DFT results

## Al2CaNi3 (#191), barium substitutional on calcium (Ba_Ca), 1 in 6
DFT (r2SCAN) results
cell parameter a: 5.291 Å
unit-cell edge length c: 3.756 Å
average distance from the impurity site to the 18 nearest atoms: 3.245 Å
atomic volume change ΔΩ/Ω0: 1.975 %

## Al3Hf2Ir (#194), platinum substitutional on iridium (Pt_Ir), 1 in 6
DFT-PBEsol results
electronic DOS in a window of about ±0.4 eV centered on the Fermi energy: 0.819 states/eV per atom

## Cl2GeY2 (#166), ultrathin sheet, 3 layers
HSE06+D3 results
calculated minimum direct energy gap: 1.098 eV

## (010)-oriented AgBaLaS3 surface (#11), 8.5 Å film
HISS+SOC results
electron affinity (EA): 2.3 eV

## HgMgSn2Te4 (#10), neutral interstitial lithium atom (Li_i), 32-atom cell
DFT (r2SCAN) results
maximum displacement of a host atom from its unrelaxed position: 0.262 Å

## AuCuGaSc (#216), silver substitutional on copper (Ag_Cu), 1 in 8
SevenNet-l3i5 (machine-learned potential) results
substitution energy: 0.0 eV

## Sr3CaSn4O12 (Pm), neutral O vacancy (site 3 of 8), 40-atom cell
DFT (r2SCAN) results
maximum displacement of a host atom from its unrelaxed position: 0.133 Å

## (11-20)-oriented MgPbS3Sn surface (#156), 4.0 Å film
DFT (r2SCAN) results
valence band maximum below the vacuum level: 5.3 eV

## h-BTO, phosphorus substitutional on oxygen (P_O) (site 1 of 2), 1 in 18
hybrid DFT (HSE06) results
substitution energy: 7.1 eV

## Janus SSeSn, ultrathin sheet, 3 layers
r2SCAN+D3(BJ) results
remark: doubtful
electron affinity (EA): 5.7 eV

## Hf7C2N5 (I4/mmm), Mo substituting for Hf (site 3 of 4), 14.3% Mo
DFT (r2SCAN) results
cell parameter a: 3.191 Å
unit-cell edge length c: 31.92 Å
average distance from the impurity site to the 6 nearest atoms: 2.275 Å
atomic volume change ΔΩ/Ω0: -2.103 %

## CrMoPd2Pt2 (#25)
DFT-PBEsol results
E_f: -0.2 eV atom⁻¹